Simulation summary

- VTiSiC3 (P3m1), +1.2% shear strain between [11-20] and [1-100]: PET-OMAD-S (machine-learned potential) lowest optical phonon at the zone centre (negative if imaginary) 115.3 cm⁻¹
- MnAu$_{5}$ (#189), sheared by +6.75% between the [0001] and [1$\bar{1}$00] axes: HSE06 net moment 0.79 μB/atom